Computed values

hybrid DFT (HSE06) run on wurtzite zinc monoxide (No. 186), sodium-silver pair (Na(Zn)–Ag(Zn)), charge 0, spin 1, about Cs symmetry, nucleus: Zn with 4 O at 1.95 to 1.96 Å, 3.35 Å from the atom with the most spin, mean of 2 alike (remark: the sign means little, as η is near 1) finished: quadrupole coupling constant of ⁶⁷Zn = 6.44 MHz, η_EFG = 0.96